Crystal; Space group; Case; Theory; Surface energy per unit area [J/m²]
Ba2La2GeSe3; Pmma; (100) surface; r²SCAN+rVV10; 0.5
rhombohedral KLi4NaSb2; #166; (0001)-oriented surface; r²SCAN+rVV10; 0.4
orthorhombic O4Sr2Th; #55; (010)-oriented surface; DFT (r2SCAN); 0.9
Ta35WN18; Cm; (110) surface; DFT-PBEsol; 3.1